Simulation summary

## ordered Hf₀.₅Zr₀.₅N [P6₃/mmc, hexagonal], (10-12) face
DFT (r2SCAN) results
electron work function: 3.56 eV

## OsW₃Zr₂ [R-3m, rhombohedral], (21-31) face
DFT (r2SCAN) results
electron work function: 3.69 eV

## CoThGe₂ [Cmcm, orthorhombic], (001) face, nonmagnetic calculation
DFT (r2SCAN) results
electron work function: 3.99 eV

## Ta₂MgC [P-3m1, trigonal], (0001) face
DFT (r2SCAN) results
electron work function: 4.00 eV

## Pd₅Co₃Fe₂ [P4/mmm, tetragonal], (105) face
DFT (r2SCAN) results
electron work function: 4.91 eV

## CoFe₂ [P-3m1, trigonal], (10-12) face
DFT (r2SCAN) results
electron work function: 4.88 eV

## AcPaC2 [R-3m], (10-14) surface
r2SCAN+rVV10 results
electron work function: 2.64 eV

## Mg13Al16 [I-43m], (310) surface
DFT (r2SCAN) results
electron work function: 3.90 eV

## NiWTi₂ [Fm-3m, cubic], (221) face, nonmagnetic calculation
DFT (r2SCAN) results
electron work function: 4.07 eV

## Al₆Be₂Os₃Y [P6/mmm, hexagonal], (20-21) face
DFT (r2SCAN) results
electron work function: 4.26 eV

## Mn4AlB4 [Immm], (010) surface
DFT (r2SCAN) results
electron work function: 4.10 eV

## In₄Pt₂Hf₅ [Pnma, orthorhombic], (210) face
DFT (r2SCAN) results
electron work function: 4.24 eV

## Sn₂AuPtLa [P2₁/m, monoclinic], (103) face
DFT (r2SCAN) results
electron work function: 4.07 eV

## CrSi2-type Sn₂Hf, (11-20) face
DFT (r2SCAN) results
electron work function: 4.06 eV

## NiLaSi [P2₁3, cubic], (110) face, nonmagnetic calculation
DFT (r2SCAN) results
electron work function: 2.62 eV

## tantalum metal [Im-3m, cubic], (211) face
DFT (r2SCAN) results
electron work function: 3.94 eV
measured: work function = 4.352 eV (bcc, single crystal, (211) face)

## Ta5Ga2Sn [Fmmm], (001) surface
DFT (r2SCAN) results
electron work function: 4.00 eV

## ZnHf [Cmcm, orthorhombic], (110) face
DFT (PBEsol) results
electron work function: 3.14 eV

## Co2GaGe2 [P-3m1], (01-11) surface, no spin
DFT (PBEsol) results
electron work function: 4.60 eV

## Ra₂P [R-3m, rhombohedral], (0001) face
r2SCAN+D4 results
electron work function: 2.72 eV

## CdNi₂MnSb₂ [I-42d, tetragonal], (102) face
DFT (r2SCAN) results
electron work function: 4.51 eV

## Co₂FeSi₃ [P2₁2₁2₁, orthorhombic], (010) face
DFT (r2SCAN) results
electron work function: 4.58 eV

## LaHf2Ir2 [I4/mmm], (001) surface
DFT (r2SCAN) results
electron work function: 2.93 eV

## In₄IrSr [Pmma, orthorhombic], (211) face
DFT (r2SCAN) results
electron work function: 3.86 eV

## PtRu [P4/mmm, tetragonal], (104) face
DFT (r2SCAN) results
electron work function: 5.33 eV

## RuSmGe [Pnma, orthorhombic], (101) face
DFT (r2SCAN) results
electron work function: 2.88 eV

## Zr₈ZnN₄ [I4/m, tetragonal], (310) face
DFT (r2SCAN) results
electron work function: 3.57 eV

## A15 Mo₃Ge [Pm-3n, cubic], (310) face
DFT (r2SCAN) results
electron work function: 4.35 eV

## AlOsRu₆Ti₆ [R-3, rhombohedral], (21-30) face
DFT (r2SCAN) results
electron work function: 3.86 eV

## Hf₁₀Ge₇ [P-31m, trigonal], (11-22) face
DFT (r2SCAN) results
electron work function: 4.08 eV

## Sn₂Al₃Ru₈Ta₃ [Pm-3m, cubic], (211) face
r2SCAN+rVV10 results
electron work function: 4.46 eV

## CrWTa₅C₅ [Cm, monoclinic], (010) face
DFT (r2SCAN) results
electron work function: 4.01 eV